Within r²SCAN, MgAl₂O₄ spinel is found to have a length of lattice vector a of 8.078 Å, a D_calc of 3.585 g/cc, a mean NN distance of 1.919 Å and a mean nearest-neighbour (NN) distance of aluminum for a coordination number of 6 of 1.916 Å. Experiment gives it a = 8.08 Å (spinel, 299 K, X-ray diffraction) and a density of 3.6 g/cm³.
Within r²SCAN, CsCl-type CsBr [Pm-3m] is found to have a compression modulus of 16 GPa. Measurements on it find a bulk modulus of 15.93 GPa (CsCl structure, 298 K, from single-crystal elastic constants).
LiAuH₂ [R3̄m] (uniaxial [112̄0] strain of -1%) was studied in PBEsol+D3, where its lowest optical phonon frequency at Γ (imaginary shown as negative) equals 268.3 cm^-1.
FrCsPb₂F₆ [Fm3̄m] ((111) biaxial strain, ε = -2.4%) was studied in PBEsol, where its calculated E_gap equals 2.46 eV.
Within MACE-MPA-0 (machine-learned potential), Ti₂CrFe [Fm3̄m] is found to have a G_VRH of 81.88 GPa, a polycrystalline Young's modulus (Hill) of 214.7 GPa, a c11 of 348.7 GPa, a c12 of 109.8 GPa, a c44 of 63.33 GPa and a Poisson's ratio (Voigt–Reuss–Hill average) of 0.311.
Within GW (G0W0@HSE06), MgPbF₆ [R3̄] is found to have a calculated E_gap of 7.49 eV.
Within r²SCAN, Cs2K2OIBr [I4mm] (remark: doubtful) is found to have a direction-averaged hole mass m_h (harmonic mean) of 2.312 m_0.
Within PBEsol, BaRaSe₂ [Pmmm] ((3+3) SL) is found to have a direction-averaged hole mass m_h (harmonic mean) of 0.452 m_0, a G_VRH of 21.42 GPa, a polycrystalline Young's modulus (Hill) of 54.28 GPa, a Poisson's ratio (Voigt–Reuss–Hill average) of 0.267, a polycrystalline longitudinal sound velocity of 3.383 km/s and a polycrystalline shear wave velocity of 1.907 km/s.
Hf2CN4 [P-3m1] (+2% uniaxial strain along [0001], other dimensions held) was studied in HSE06, where its mean NN distance equals 1.713 Å, its shortest C–neighbor distance in the first coordination shell equals 1.227 Å and its longest center-to-vertex distance in the C coordination polyhedron equals 1.227 Å.
Within r²SCAN, Mo₂Ag₂Cu [I4mm] is found to have a lowest optical phonon frequency at Γ (imaginary shown as negative) of 78.10 cm^-1.
Within PET-MAD-S 1.6 (machine-learned potential), SrSc₂In₃ [P4/mmm] is found to have an atomic volume of 25.5 Å³ per atom.
Within r2SCAN+D3(BJ), WSTe [Pm] is found to have an atomic volume of 22.4 Å³ per atom.
Within PET-OMAD-S (machine-learned potential), HfZr₂Pt₃Sn₃ [Amm2] is found to have an atomic volume of 19.3 Å³ per atom.
Within PBEsol, ScIr₃ [Pm3̄m] (with the lattice vectors of VIr₃) is found to have a calculated E_gap of 0.00 eV.
Ni₂AlSi₂ [P3̄m1] was studied in r²SCAN, where its length of lattice vector a equals 3.936 Å, its unit cell dimension c equals 4.663 Å, its D_calc equals 5.324 g/cc and its mean NN distance equals 2.280 Å.
MgYScPd₂ [I4̄m2] was studied in HISS, where its calculated E_gap equals 0.00 eV.